{"formula": "AgCd2InSe2S2", "sg": "Fmm2", "xc": "r2SCAN", "minimum optical phonon frequency ω_min at the Γ point (imaginary modes negative) [cm^-1]": 36.96}
{"formula": "rhombohedral ordered In0.5Ga0.5O", "sg": "R-3m", "xc": "N12", "atomic volume [Å^3/atom]": 13}
{"formula": "trigonal ordered Ga0.625Al0.375Te0.125Se0.875", "sg": "P3m1", "xc": "rVV10", "minimum optical phonon frequency ω_min at the Γ point (imaginary modes negative) [cm^-1]": 12.54}
{"formula": "tetragonal ordered Mg0.5Zn0.25Cd0.25Se", "sg": "I-4", "xc": "DSH", "calculated energy gap [eV]": 3.4}